compound, space group, case, functional, remark, result
dilithium oxide, #136, -, DFT (r2SCAN), -, rms atomic displacement of lithium per Cartesian direction at 0 K 0.081 Å; rms atomic displacement of oxygen per Cartesian direction at 0 K 0.059 Å
Ag2HgSnSe4, Pmn21, electrons, r2SCAN + SOC, "The undoped crystal's own electrons and holes change the coefficient by 10 μV/K or more up to 10¹⁸ per cm³ at 300 K, up to 10¹⁹ at 600 K and up to 10¹⁹ at 900 K, and the second set's often at heavier doping and lower temperature too. Those values hang on the gap, and on giving electrons and holes the same relaxation time. r2SCAN usually makes a gap too narrow. HSE06 gives these bands a gap of 0.41 eV", thermopower S with 1e+18 carriers/cm³ at 900 K -61 μV/K; thermopower S with 1e+19 carriers/cm³ at 900 K -79 μV/K